DFT-r2SCAN gives Ca$_4$HoO(BO$_3$)$_3$ (Cm) a phonon thermal conductivity κ$_{ph}$ in the direction where it is highest, from the Boltzmann equation with r2SCAN at 300 K of 2.02 W/mK.